First-principles data

| compound | space group | system | theory | remark | mean clamped-ion dielectric constant | static refractive index n(0) averaged over directions |
|---|---|---|---|---|---|---|
| N2W | P-6m2 | +2.4% biaxial strain in the (10-10) plane | GGA-PBEsol | doubtful | 14.42 | 3.797 |
| BaBr5SbSr3 | Imm2 | -1.6% biaxial strain in the (010) plane | GGA-PBEsol | doubtful | 4.497 | 2.121 |
| AlAsB2P2 | I-4m2 | - | GGA-PBEsol | doubtful | 10.44 | 3.230 |
| Ca2PbSrTe4 | P2/m | - | GGA-PBEsol | - | 8.471 | 2.910 |